First-principles data

Within r2SCAN, an O atom (bonded to 2 Ga and 1 Zn; 2.50 Å from the defect) at interstitial H (charge -1; as a hydroxyl; nearest metals Zn at 2.5 Å, In at 2.8 Å, Ga at 2.9 Å, In at 2.9 Å and Ga at 3.5 Å) in a-InGaZnO<sub>4</sub> (low density, 4.75 g/cc) (remark: not checked against measurements; a learned potential made the glass; it may ionize in a larger cell; metals trap two of the electrons, and in HSE06 such forms are almost never as stable as charge +1; includes a lasting rearrangement of the glass; without the cell's charged background, about 0.2 eV higher per unit of positive charge; with the core hole its sign may differ) is found to have an initial-state contribution to the O 1s binding energy shift from the average over O atoms in the defect-free film of -0.08 eV and an O 1s binding energy shift in the initial-state approximation, relative to the same atom without the defect of 0.31 eV.